formula	symmetry	case	functional	result
Sr₃Mg₂Al₄ (010) surface	C2/m, No. 12	7.2 Å film	vdW-DF3-opt1	work function φ 2.98 eV
In₃PAs₂	P2₁, No. 4	neutral As monovacancy (site 2 of 2), 24-atom cell, from the pure elements	DFT (PBEsol)	formation energy 2.25 eV
orthorhombic LaTiO₃	-	-	r²SCAN-L	DOS within ~0.4 eV of EF 0.509 states/eV per atom
Fe7Ni2	-	(0001) film, about 7 Å thick ({111} on the underlying cubic axes), with Ru for the outermost Fe	optPBE-vdW	magnetic moment 1.71 μ_B/atom